Simulation summary

| Compound | Symmetry | Theory | Remark | Result |
|---|---|---|---|---|
| ScZrGa6 | P4/mmm | r²SCAN | - | 450 nm reflectance 65 %; 550 nm reflectance 63 %; 633 nm reflectance 60 %; 650 nm reflectance 59 % |
| La$_{4}$Sb$_{2}$N | I4/mmm | r2SCAN+rVV10 | - | formation enthalpy -1.32 eV per atom |
| TiVSb | I4/mmm | r²SCAN | - | unscreened intraband plasma energy 2.74 eV; minimum unscreened plasma energy over polarizations 2.22 eV; position of the lowest plasmon resonance 18.36 eV; solar-weighted absorptance of an optically thick sample 47 %; T$_{lum}$ (film thickness 10 nm) 28 %; hyperbolic spectral bandwidth Δ(ħω) 0.00 eV |
| BaSr$_{2}$Ir | Cmcm | r2SCAN+rVV10 | - | imaginary part of the interband dielectric function at 0.5 eV 26; imaginary part of the interband dielectric function at 0.75 eV 21; imaginary part of the interband dielectric function at 1 eV 20; imaginary part of the interband dielectric function at 1.25 eV 16; imaginary part of the interband dielectric function at 1.5 eV 15; imaginary part of the interband dielectric function at 2 eV 13 |
| PbInPuBr$_{6}$ | P-31c | r2SCAN+rVV10 | - | formation enthalpy -1.33 eV per atom |
| Tl$_{4}$TeCl$_{2}$ | I-42d | r2SCAN+rVV10 | - | n(Tl 6s) per atom summed over filled states 1.8; occupied Tl 6s band center relative to the valence band maximum -4.75 eV; n(Tl 6p) per atom summed over filled states 1.0; n(Te 5s) per atom summed over filled states 1.7; occupied Te 5s band center relative to the valence band maximum -10.21 eV; n(Te 5p) per atom summed over filled states 4.4 |
| CoAlW2O8 | P-1 | HSE06 | - | computed energy band gap 0.98 eV |
| CaCdSnCl$_{6}$ | P-31c | r2SCAN+rVV10 | - | occupied Cl 3p band center relative to the valence band maximum -2.41 eV |
| Sc$_{3}$Ag$_{4}$Al$_{4}$ | Immm | r²SCAN | - | maximum ρλ over the transport axes 36.6 ×10⁻¹⁶ Ω m² |
| Zr$_{3}$NbRu$_{4}$ | Pmmm | r²SCAN | - | L* 78; CIELAB a* 1; b* 0.00; metric chroma C*$_{ab}$ 1 |
| Sr2PdCuAs4 | Amm2 | r²SCAN | - | Sr 4d partial density of states at the Fermi level per eV per Sr atom 0.18; Pd 4d partial density of states at the Fermi level per eV per Pd atom 0.36; Cu 3d partial density of states at the Fermi level per eV per Cu atom 0.22; As 4s partial density of states at the Fermi level per eV per As atom 0.039; As 4p partial density of states at the Fermi level per eV per As atom 0.51 |
| Ca3Fe2N4 | Imm2 | r²SCAN | - | logarithmic volume derivative of the magnetic moment 0.45; inverse volume compressibility 70.6 GPa |
| NbVCo$_{3}$ | P-1 | r²SCAN | - | largest local spin moment inside an integration sphere 1.51 μB |
| K$_{3}$PrDy$_{2}$Te$_{6}$ | C2/m | HSE06 | 4f levels left out | computed E$_{g}$^dir 2.53 eV; computed band-gap energy (incl. SOC) 1.59 eV; computed lowest direct bandgap including spin-orbit interaction 2.40 eV |
| C$_{18}$H$_{17}$BrO$_{2}$S | P-1 | r2SCAN+rVV10 | - | distance to the convex hull 193 meV/atom; atomization energy per atom 4.94 eV per atom; ρ$_{calc}$ 1.64 g/cc |
| Ag4MnCl6F | F-43m | r2SCAN+U+rVV10 | - | formation enthalpy -0.83 eV per atom |